DFT results

LDA gives monoclinic Cu3 In1 O6 Y2 [#12] (remark: doubtful: it includes the strain energy of another functional's geometry) a ΔE_mix vs. R3̄m YCuO₂ and R3̄m InCuO₂ of 25.48 meV per atom.
MACE-MPA-0 (machine-learned potential) predicts that tetragonal Ge2 Ni1 Ru1 Sr1 [#119] (ε_biax = +3% in the (001) plane) has a lowest zone-centre optic mode frequency (negative when imaginary) of 101.7 1/cm.
BEEF-vdW gives rhombohedral Mg6 Se1 Te5 [#146] (ε_biax = +2% in the (101̄0) plane) a volume of 34.2 Å^3/atom.
SevenNet-0 (machine-learned potential) gives rhombohedral C1 Ge1 V2 [#160] a lowest zone-centre optic mode frequency (negative when imaginary) of 114.1 1/cm.
GW (G₀W₀@HSE06) predicts that CsRbAgCl7 [I-4m2] has a computed VBM–CBM gap of 2.94 eV.
HSE03 gives monoclinic Pb3 S4 Sn1 [#12] a computed VBM–CBM gap of 0.40 eV.
PBEsol gives Cs2Li4PSb [Pmm2] a formation energy of -0.55 eV atom⁻¹.
PBEsol gives trigonal As3 Ga2 In2 P1 [#156] (remark: without LO-TO splitting) a highest optical phonon frequency at Γ of 320 1/cm.
optB86b-vdW gives tetragonal ordered Mg₀.₂Cd₀.₈Se [#119] a m_h* (harmonic average over directions) of 0.222 m₀.
WC gives triclinic Al1 Se3 Te1 Tl1 Zn1 [#1] a m_h* (harmonic average over directions) of 0.172 m₀.
HSE06 predicts that tetragonal Cd1 Hg2 Te4 Zn1 [#111] has a computed direct gap E_g,dir of 0.810 eV.
HSE06 predicts that B2NP [P-4m2] (at 2 GPa) has a computed VBM–CBM gap of 2.13 eV.